First-principles data

Calculations on BiCd2SbI4 [R3m] with r²SCAN+rVV10 yield a net magnetization of 0.0 μB/atom. Calculations on ZnIn6As4Se4 [F-43m] with r²SCAN+rVV10 yield a net magnetization of 0.0 μB/atom. Calculations on Ni4TaNb4Sb3O24 [Cmm2] with r²SCAN+U yield a D_calc of 6.28 g/cm³ and an energy above the convex hull of competing phases of 13 meV per atom. Calculations on alpha-sodium aluminate with r2SCAN yield a static relative permittivity of 8. Calculations on MgTa2Se4 [Pnnm] with r2SCAN yield a volume per atom of 20 A^3/atom. Calculations on K12MoO6 [R-3] with r2SCAN yield a D_calc of 1.60 g/cm³, an energy above the convex hull of competing phases of 70 meV per atom, a cohesive energy of the solid of 2.92 eV atom⁻¹ and a density of states at the Fermi level of 0.29 per eV per atom. Calculations on Be2TeSe [I-42d] with r²SCAN+rVV10 yield a volume per atom of 20 A^3/atom. With r²SCAN+rVV10, we obtain for Lu3As2Se [Immm] a D_calc of 9.35 g/cm³, an energy above the convex hull of competing phases of -7 meV per atom, a cohesive energy of the solid of 5.59 eV atom⁻¹ and a density of states at the Fermi level of 0.23 per eV per atom. With Meep, on r²SCAN, we obtain for bismuth iridate [Imma] a wire-grid extinction ratio (ER) at λ = 248 nm of 40.7 dB and a WGP transmission T (λ = 248 nm) of 43 %. Calculations on ScTi2W3C6 [R3m] with PBEsol yield a net magnetization of 0.0 μB/atom. With HSE06, we obtain for LuTiTaO6 [Pnc2] a formation energy of -3.3 eV atom⁻¹. Calculations on Ag2SiS3 [Cmc21] with r²SCAN with the gap of HSE06, with independent particles yield a 193 nm k value of the film of 1.46 and a n_film(193 nm) of 2.42. With HSE06, on the structure from r²SCAN+U, of the electrons alone, at long wavelengths, we obtain for Na6Cu3Ti2GeO12 [P-1] a birefringence magnitude of 0.378 and a refractive index n of 1.936. Calculations on Ti4TeO11 [P-1] (temperature: 300) with Boltzmann equation in the hybrid HSE06 yield an average lattice thermal conductivity at 300 K from the Boltzmann transport equation (HSE06) of 3.71 W/(m·K), a lowest principal lattice thermal conductivity κ_lat at T = 300 K with the HSE06 hybrid functional of 2.72 W/(m·K), a κL,max/κL,min (HSE06, 300 K) of 2, a mode-averaged phonon linewidth normalized by frequency at 300 K with the HSE06 hybrid functional of 3.1 % and a wave-like tunneling fraction of κL at 300 K from the Boltzmann transport equation with HSE06 of 26.97 %. Calculations on ZrTiRu2Te2 [P-4m2] with r2SCAN yield a theoretical minimum direct band gap of 1.23 eV. Calculations on GeSi2S6 [Fdd2] with r²SCAN+rVV10 yield a D_calc of 2.47 g/cm³ and a cohesive energy of the solid of 4.20 eV atom⁻¹. With Boltzmann transport at a constant relaxation time (r²SCAN's bands fitted to HSE06's, with spin-orbit coupling), we obtain for Ra3SnO [Pm-3m] (temperature: 300, bands: hse06, doping: 20) a S (p-type, 10²⁰ cm⁻³, 300 K, constant τ) of 46 μV K⁻¹, a hole conductivity effective mass m*c (p = 10²⁰ cm⁻³, T = 300 K) of 0.19 m0, a Fermi surface complexity factor at 300 K for a hole concentration of 10²⁰ cm⁻³ of 2.4, a p-type power factor maximised over carrier concentration at 300 K for a 10 fs scattering time of 8.3 μW/(cm K²), a p-type PF_max (best axis, 300 K, τ = 10 fs) of 8.3 μW/(cm K²) and a peak σS² along the most favourable axis relative to σS² along the least favourable axis at equal p-type doping (300 K) of 1.0. Calculations on BaCa8Pd [P-31m] with r2SCAN yield a formation energy of -0.2 eV atom⁻¹. Calculations on LiBSe2 [I-42d] with r²SCAN+rVV10 yield a K0 of 60 GPa. With r2SCAN, we obtain for ThNi2Si2 [P4/nmm] a shear modulus G of 89 GPa and a Young's modulus E of 226 GPa. With r²SCAN+rVV10, we obtain for Zn2PI(110) [I-42d] a surface formation energy of 0.6 J m⁻². Calculations on ScTe3 [Cmcm] with r²SCAN+rVV10 yield a D_calc of 6.34 g/cm³, an energy above the convex hull of competing phases of 89 meV per atom, a cohesive energy of the solid of 3.74 eV atom⁻¹ and a density of states at the Fermi level of 0.23 per eV per atom. Calculations on HgZn4Si5As10 [P1] with r²SCANh yield a formation energy of -0.2 eV atom⁻¹. Calculations on ordered In0.8Ga0.2N(101) [P21] with r²SCAN+rVV10 yield a surface formation energy of 1.8 J m⁻². With r²SCAN+U, from the elastic constants, we obtain for PbCu6O8 [Fm-3m] a polycrystalline P-wave velocity VP of 5.73 km/s, a polycrystalline shear wave velocity vs of 2.66 km/s and a ΘD (elastic) of 377 K. With r²SCAN+U, we obtain for Ag2BiNi2V2O8(AsO4) [C2/c] a theoretical VBM–CBM gap of 2.3 eV. With r2SCAN, we obtain for AlNbO3 [C2/m] a net magnetization of 0.0 μB/atom. With HSE06, on the structure from r²SCAN+rVV10, of the electrons alone, at long wavelengths, we obtain for CaSnTe2 [Pm] a refractive index n (HSE06) of 4.304 and a HSE06 birefringence of 0.420. Calculations on LiZrPtIn [F-43m] (temperature: 300) with Boltzmann equation in r²SCAN yield an average κL at 300 K (BTE, r2SCAN) of 8.74 W/(m·K), a worst-direction phonon thermal conductivity kph at 300 K (Boltzmann transport, r2SCAN) of 8.74 W/(m·K), a lattice thermal conductivity anisotropy ratio κ_max/κ_min at 300 K (BTE, r2SCAN) of 1.00, an average frequency-normalised phonon linewidth at 300 K (Boltzmann transport, r2SCAN) of 0.50 % and a wave-like tunneling fraction of the lattice thermal conductivity at 300 K from the Boltzmann transport equation with r2SCAN of 1.63 %. Calculations on the (10-14) surface of ZrTaC2 [R-3m] with r2SCAN yield an electron work function of 3.4 eV. Calculations on BaSO4 [Pnma] with r²SCAN+rVV10 yield a D_calc of 4.55 g/cm³, an energy above the convex hull of competing phases of -160 meV per atom and a cohesive energy of the solid of 5.27 eV atom⁻¹. Measurements on BaSO4 (Pnma) find a density of 4.47 g/cm³ (barite, average for natural mineral samples) and a cohesive energy of 2929 kJ/mol (298 K, standard enthalpy of atomisation). Calculations on HfSiAs [P4/nmm] with r2SCAN yield a shear modulus G of 87 GPa and a Young's modulus E of 213 GPa.